{"formula": "AlB2-type ScB2", "sg": "P6/mmm", "xc": "DFT-PBEsol", "(ρλ)_ab [10⁻¹⁶ Ω m²]": 9.075, "ρ × λ parallel to the c axis [10⁻¹⁶ Ω m²]": 10.96}
{"formula": "ZrHfN2", "sg": "P-6m2", "xc": "DFT-r2SCAN", "(ρλ)_ab [10⁻¹⁶ Ω m²]": 28.95, "ρ × λ parallel to the c axis [10⁻¹⁶ Ω m²]": 6.846, "polycrystalline Poisson's ratio ν (Hill average)": 0.252, "longitudinal sound velocity vl (polycrystalline) [km/s]": 6.769, "polycrystalline transverse sound velocity [km/s]": 3.896, "θD from elastic constants [K]": 565.3}
{"formula": "TaRhAl2", "sg": "P4/mmm, #123", "xc": "PW91", "(ρλ)_ab [10⁻¹⁶ Ω m²]": 9.909, "ρ × λ parallel to the c axis [10⁻¹⁶ Ω m²]": 15.52}
{"formula": "TiRu2Ga", "sg": "P4/mmm, #123", "case": "at the lattice parameters of TiRu2Al", "xc": "DFT-PBEsol", "(ρλ)_ab [10⁻¹⁶ Ω m²]": 11.85, "ρ × λ parallel to the c axis [10⁻¹⁶ Ω m²]": 7.619}
{"formula": "TiAl2Ru3", "sg": "P4/mmm, #123", "xc": "DFT-PBEsol", "(ρλ)_ab [10⁻¹⁶ Ω m²]": 7.427, "ρ × λ parallel to the c axis [10⁻¹⁶ Ω m²]": 7.964, "polycrystalline Poisson's ratio ν (Hill average)": 0.291, "longitudinal sound velocity vl (polycrystalline) [km/s]": 6.675, "polycrystalline transverse sound velocity [km/s]": 3.627, "θD from elastic constants [K]": 505.7}
{"formula": "L12 Pt3Sn", "case": "biaxial ε∥ = -1%, (001) plane", "xc": "DFT-r2SCAN", "(ρλ)_ab [10⁻¹⁶ Ω m²]": 29.46, "ρ × λ parallel to the c axis [10⁻¹⁶ Ω m²]": 38.00, "strain energy [meV/atom]": 2.547, "average in-plane stress (tensile positive) [GPa]": -2.600}
{"formula": "NiAs-type IrSn", "sg": "P63/mmc", "case": "+1.6% biaxial strain in the (0001) plane, other dimensions held", "xc": "DFT-r2SCAN", "(ρλ)_ab [10⁻¹⁶ Ω m²]": 10.16, "ρ × λ parallel to the c axis [10⁻¹⁶ Ω m²]": 14.48, "strain energy [meV/atom]": 10.67, "average in-plane stress (tensile positive) [GPa]": 5.300}
{"formula": "hexagonal close-packed magnesium", "case": "biaxial ε∥ = +3%, (0001) plane", "xc": "DFT-PBE", "(ρλ)_ab [10⁻¹⁶ Ω m²]": 10.01, "ρ × λ parallel to the c axis [10⁻¹⁶ Ω m²]": 9.813, "average in-plane stress (tensile positive) [GPa]": 1.837}
{"formula": "MoTiC2", "sg": "P-3m1, #164", "xc": "DFT-PBEsol", "(ρλ)_ab [10⁻¹⁶ Ω m²]": 10.69, "ρ × λ parallel to the c axis [10⁻¹⁶ Ω m²]": 13.20}
{"formula": "PtCu2", "sg": "I4/mmm, #139", "xc": "DFT-r2SCAN", "(ρλ)_ab [10⁻¹⁶ Ω m²]": 7.418, "ρ × λ parallel to the c axis [10⁻¹⁶ Ω m²]": 10.33}
{"formula": "TiW2", "sg": "P-3m1, #164", "xc": "DFT-PBEsol", "(ρλ)_ab [10⁻¹⁶ Ω m²]": 6.422, "ρ × λ parallel to the c axis [10⁻¹⁶ Ω m²]": 7.205}
{"formula": "Ag", "sg": "Fm-3m", "case": "+1.5% biaxial strain in the (001) plane, other dimensions held", "xc": "DFT-PBEsol", "(ρλ)_ab [10⁻¹⁶ Ω m²]": 8.483, "ρ × λ parallel to the c axis [10⁻¹⁶ Ω m²]": 8.516, "strain energy [meV/atom]": 5.284, "average in-plane stress (tensile positive) [GPa]": 3.374}
{"formula": "CsN2", "sg": "I4/mmm, #139", "xc": "DFT-PBEsol", "(ρλ)_ab [10⁻¹⁶ Ω m²]": 24.69, "ρ × λ parallel to the c axis [10⁻¹⁶ Ω m²]": 11.91}
{"formula": "lutetium diboride", "sg": "P6/mmm, #191", "case": "at the lattice parameters of MgB2", "xc": "DFT-PBEsol", "(ρλ)_ab [10⁻¹⁶ Ω m²]": 8.015, "ρ × λ parallel to the c axis [10⁻¹⁶ Ω m²]": 10.65}
{"formula": "infinite-layer CaCuO2", "xc": "DFT-r2SCAN", "(ρλ)_ab [10⁻¹⁶ Ω m²]": 12.41, "ρ × λ parallel to the c axis [10⁻¹⁶ Ω m²]": 958.7}
{"formula": "Ta2WRu", "sg": "P4/mmm, #123", "xc": "DFT-PBEsol", "(ρλ)_ab [10⁻¹⁶ Ω m²]": 15.52, "ρ × λ parallel to the c axis [10⁻¹⁶ Ω m²]": 16.59, "polycrystalline Poisson's ratio ν (Hill average)": 0.324, "longitudinal sound velocity vl (polycrystalline) [km/s]": 4.973, "polycrystalline transverse sound velocity [km/s]": 2.540, "θD from elastic constants [K]": 336.2}